| Compound | Space group | Case | Method | Longest Ga–neighbour distance in the first coordination sphere [angstrom] | Mean ε_trans [%] |
|---|---|---|---|---|---|
| GaAlO3 | Cm | +3% uniaxial strain along [001] | PBEsol | 2.056 | -1.072 |